First-principles data

Crystal	Symmetry	System	Method	Remark	Maximum zone-center phonon frequency (no LO-TO splitting) [cm-1]
RuAl2	No. 139	(001) biaxial strain, ε = +1%	GGA-PBE	without LO-TO splitting	438
InBNSb	No. 187	-	vdW-DF-cx	without LO-TO splitting	761
CdZnO2	P3m1	-	GGA-PBEsol	without LO-TO splitting	535
Li2AuGa	No. 216	-	GGA-PBE	without LO-TO splitting	380
Mo2CoNiP2	No. 189	-	SevenNet-0 (machine-learned potential)	without LO-TO splitting	344
InAl2P2As	P3m1	-	GFN1-xTB (tight binding)	without LO-TO splitting	377
SnBiSbS4	No. 160	-	LDA	without LO-TO splitting	266
Hg2Zn2S3Se	P3m1	-	Stillinger-Weber (force field)	without LO-TO splitting	448